First-principles data

r2SCAN+rVV10 gives the reaction O-H* + Y(MeCp)3 → O-Y(MeCp)2* + MeCpH (first ligand exchange) on bixbyite Y2O3(111) ALD starting surface with 3.1 bridging hydroxyls (OH) per nm² (1.94 nm² supercell) a r(Y-O), bond formed, in the product geometry of 2.05 angstrom.